## NaBaInP2 (I-4m2)
HSEsol results
theoretical minimum vertical gap between the valence and conduction bands: 0.95 eV
D_calc: 4.59 g/cm³

## Sb₂TeS₂ (No. 13)
HSE06 hybrid DFT results
theoretical minimum vertical gap between the valence and conduction bands: 0.67 eV
theoretical energy gap including spin-orbit interaction: 0.28 eV